First-principles data

[r2SCAN+SOC] PdBe12 (space group I4/mmm), neutral vacant Be site (site 2 of 3), 52-atom cell: D(E) averaged from about 0.4 eV below to about 0.4 eV above EF = 0.147 states/eV per atom
[r²SCAN] (110)-oriented ordered Ta0.6Nb0.4W surface (space group P2/m), 7.1 Å film: vacuum work function = 4.0 eV
[HSEsol] (10-10)-oriented RhZrAs surface (space group P-62m), 17.2 Å film (remark: doubtful: the cell's symmetry or starting geometry may have kept it from a lower structure): D(E) averaged from about 0.2 eV below to about 0.2 eV above EF = 0.353 states/eV per atom
[GGA-PBEsol] GaIn2Al5Sb4As4 (space group P1): mixing energy relative to Al5Ga3Sb4As4 and Al5In3Sb4As4 in the Cm structure = 2.915 meV/atom